Calculated properties

compound	case	theory	remark	ΔEr (each adsorbed species calculated separately) [eV]
reaction Ru(EtCp)(dmpd)* → Ru(CH3C(CH)CHC(CH2)CH3)(EtCp)* + H* on Ru(0001)	dmpd: 2,4-dimethylpentadienyl	optB88-vdW//rev-vdW-DF2	this method puts whole depositions too far uphill; an adsorbed state has a lower form, perhaps behind a barrier	-2.75
splitting of BH2N(CH3)2* into co-products N(CH3)2* and BH2* on the (321) face of molybdenum	-	optB88-vdW//rev-vdW-DF2	not checked against measurements	-0.55